First-principles data

Compound, Space group, System, Theory, Remark, Result, experimental value
tetragonal NaGaSiO4, I-4, -, MACE-MPA-0 (machine-learned potential), -, lowest optical-branch frequency at the BZ center (negative for an imaginary mode) 112.8 1/cm, -
tetragonal Mg6Zn2N, P4/mmm, -, SevenNet-0 (machine-learned potential), -, stiffness matrix element C44 14.13 GPa; Poisson's ratio (Voigt–Reuss–Hill average) 0.360; isotropic aggregate V_P 4.765 km/s; isotropic aggregate V_S 2.227 km/s; Debye temperature Θ_D from the average sound velocity 285.0 K, -
CuMgZnAlTe4, I-4, -, GGA-PBEsol, -, ε_s 10.6, -
monoclinic Al2STeSe, Cc, -, MACE-MPA-0 (machine-learned potential), -, isotropic aggregate V_S 2.339 km/s; Debye temperature Θ_D from the average sound velocity 256.0 K, -
tetragonal HfNiCuSi2, I-4m2, -, GGA-PBEsol, -, stiffness matrix element C33 288.8 GPa; stiffness matrix element C44 101.5 GPa; Poisson's ratio (Voigt–Reuss–Hill average) 0.292; isotropic aggregate V_P 5.772 km/s; isotropic aggregate V_S 3.127 km/s; Debye temperature Θ_D from the average sound velocity 436.2 K, -
rhombohedral Mg2Cd3S5, R3m, +0.75% biaxial strain in the (0001) plane, GGA-PBEsol, without LO-TO splitting, highest optical phonon frequency at Γ 380 1/cm, -
ZnAlPO, Pca21, -, SevenNet-l3i5 (machine-learned potential), -, incompressibility 82 GPa, -
tetragonal SrAlAgSn2, I-4m2, -, MS0, -, density of states within about 0.2 eV of the Fermi energy 0.343 states/eV per atom, -
tetragonal Pt2AgAu5, I4/mmm, -2% uniaxial strain along [110], PET-OMAD-S (machine-learned potential), -, lowest optical-branch frequency at the BZ center (negative for an imaginary mode) 65.66 1/cm, -
ScPt2In, Cmcm, -, r²SCAN, -, mean atomic volume 17.5 Å³/atom, -
rhombohedral Tl2Ga2Se3Te, R3m, -, r2SCAN+D3(BJ), -, mean atomic volume 29.1 Å³/atom, -
monoclinic K2Ag2ZrSe4, C2/m, -, r²SCAN, -, formation energy from the elements -1.11 eV atom⁻¹, -
BeZnTeSe, Pmc21, -, GGA-PBEsol, -, isotropic aggregate V_P 4.495 km/s; isotropic aggregate V_S 2.530 km/s; Debye temperature Θ_D from the average sound velocity 298.7 K, -
tetragonal NaPbSb, P4/nmm, -, DFT-LDA, -, formation energy from the elements -0.15 eV atom⁻¹, -
rhombohedral Cd2Zn3O5, R3m, -, r2SCANh, -, theoretical E_g (direct) 0.931 eV, "Cd0.4Zn0.6O (alloy, wurtzite, P63mc): optical gap 2.95 eV (direct, electrodeposited polycrystalline film, optical transmission)"
Y2ScInN4, P4/mmm, "-1.5% biaxial strain in the (001) plane, other dimensions held", GGA-PBEsol, doubtful: the gap is so narrow that the bands may be crossed or inverted, theoretical band-gap energy 0.04 eV, -
tetragonal Ta8Hg, I4/mmm, -, DFT-LDA, -, density of states within about 0.2 eV of the Fermi energy 0.836 states/eV per atom, -
GaSb2BAs4, P3m1, -, PET-OMAD-S (machine-learned potential), without LO-TO splitting, highest optical phonon frequency at Γ 545 1/cm, -
Rb2CdF2I2, I4/mmm, -, WC, -, formation energy from the elements -2.03 eV atom⁻¹, -
rhombohedral ZnBi2ZrO6, R3, -, SevenNet-0 (machine-learned potential), -, Hill shear modulus 17.41 GPa; Young's modulus (Voigt–Reuss–Hill average) 48.48 GPa; stiffness matrix element C11 146.6 GPa; stiffness matrix element C12 87.26 GPa; stiffness matrix element C13 35.12 GPa; stiffness matrix element C33 99.47 GPa, -
CrB-type yttrium monosilicide, -, +1.6% uniaxial strain along [100], r²SCAN, -, mean atomic volume 21.9 Å³/atom, -
cubic InB3N4, P-43m, -, PET-OMAD-S (machine-learned potential), -, Hill shear modulus 156.6 GPa; Young's modulus (Voigt–Reuss–Hill average) 393.5 GPa; stiffness matrix element C11 439.9 GPa; stiffness matrix element C12 184.7 GPa; stiffness matrix element C44 179.5 GPa; Poisson's ratio (Voigt–Reuss–Hill average) 0.257, -
alpha-NaFeO2-type SrHfN2, -, -2% biaxial strain in the (0001) plane, SCAN, -, mean atomic volume 13.7 Å³/atom, -
trigonal SbS, P-3m1, -, vdW-DF3-opt1, -, lowest optical-branch frequency at the BZ center (negative for an imaginary mode) 21.92 1/cm, -